Calculated properties

With PBE0-D3(BJ)//ωB97X-D3(BJ), we obtain for the gas-phase ion-pair formation e⁻ + AlF3(NHMe2) → AlF3⁻ + HNMe2⁺ + e⁻ (remark: not checked against measurements) a thermochemical threshold energy at 0 K of 8.90 eV.